formula  space group  case  functional  remark  result
tetragonal strontium hydride bromide  P4/nmm, no. 129  neutral bromine-site vacancy, 24 atoms per supercell  DFT (PBE)  -  total magnetic moment per cell 1 μB; largest on-site spin moment 0.021 μB
monoclinic ordered Sn0.5Ge2Si0.5N4  C2/m, no. 12  substitutional gallium on the germanium site (4-fold site), sublattice concentration 1/8  DFT (PBE)  -  total magnetic moment per cell 0.937 μB; largest on-site spin moment 0.149 μB
monoclinic ordered Sc0.5Al0.5N  Cm, no. 8  neutral scandium-site vacancy (site 2 of 3), 36 atoms per supercell  r2SCAN meta-GGA  -  total magnetic moment per cell 1 μB; largest on-site spin moment 0.462 μB
In2GaP3  P3m1  neutral P vacancy (next to 1 Ga and 3 In), under +0.5% of biaxial strain in the (0001) plane ({111} on the underlying cubic axes), 24-atom cell  DFT (PBEsol)  doubtful  total magnetic moment per cell 0.441 μB; largest on-site spin moment 0.044 μB
orthorhombic LiCuBr2  Pmn21, no. 31  substitutional cadmium on the copper site, with 25% cadmium  r2SCAN meta-GGA  doubtful  total magnetic moment per cell 0.963 μB
monoclinic ordered Sn0.5Ge0.25Si0.25O2  P2, no. 3  neutral tin-site vacancy (site 1 of 2), 48 atoms per supercell  DFT (PBEsol)  -  total magnetic moment per cell 4 μB; largest on-site spin moment 0.403 μB
hexagonal Fe2Se3O9  P63/m, no. 176  neutral iron-site vacancy, 28 atoms per supercell  BLYP  not the ground state; doubtful: the moment doesn't fit the electron count, so bands are partly filled on this k-mesh  total magnetic moment per cell 11.82 μB; largest on-site spin moment 3.692 μB
trigonal ordered Si0.5Ge0.5  P-3m1, no. 164  substitutional phosphorus on the germanium site (site 2 of 3), sublattice concentration 1/24  HSEsol  doubtful  total magnetic moment per cell 0.500 μB; largest on-site spin moment 0.013 μB
Na3Li3Bi2  P-6m2  Se substituting for Bi (next to 2 Li and 9 Na), 1 in 6  DFT (PBE)  doubtful  total magnetic moment per cell 0.184 μB; largest on-site spin moment 0.003 μB
trigonal potassium hexafluoroplatinate(IV)  P-3m1, no. 164  substitutional oxygen on the fluorine site, with 8.33% oxygen  DFT (PBEsol)  -  total magnetic moment per cell 1 μB; largest on-site spin moment 0.381 μB
cubic lithium bismuthide  Fm-3m, no. 225  substitutional calcium on the lithium site (next to 4 Bi and 4 Li), sublattice concentration 1/24  r2SCAN meta-GGA  doubtful: the moment doesn't fit the electron count, so bands are partly filled on this k-mesh  total magnetic moment per cell 0.778 μB; largest on-site spin moment 0.045 μB
boron nitride  -  substitutional silicon on the boron site in a sheet, with 25% silicon  DFT-LDA  -  total magnetic moment per cell 1 μB; largest on-site spin moment 0.765 μB